{"formula": "monoclinic Na₃PmBi₂Te₆", "sg": "C2/m", "xc": "hybrid DFT (HSE06)", "remark": "4f levels left out", "calculated least direct gap [eV]": 2.44}
{"formula": "rhombohedral ordered Ba₀.₂₅Ca₀.₇₅Br₂", "sg": "R3̄m", "xc": "r2SCAN+rVV10", "electron mass (in the ab plane) [m_e]": 0.74, "electron mass (along c) [m_e]": 1.1}
{"formula": "tetragonal Fr₂CaI₂Cl₂", "sg": "I4/mmm", "xc": "r2SCAN + spin-orbit coupling", "valence spin splitting [meV]": 0.00, "valence spin splitting coefficient α [eV Å]": 0.00, "conduction spin splitting [meV]": 0.00, "conduction spin splitting coefficient α [eV Å]": 0.00}
{"formula": "calcite-type chromium orthoborate", "xc": "r2SCAN+U", "shear modulus [GPa]": 125, "Young's modulus [GPa]": 314, "Poisson ratio": 0.26, "density [g/cm³]": 4.24, "hydrostatic bulk modulus [GPa]": 207, "universal anisotropy index": 0.62}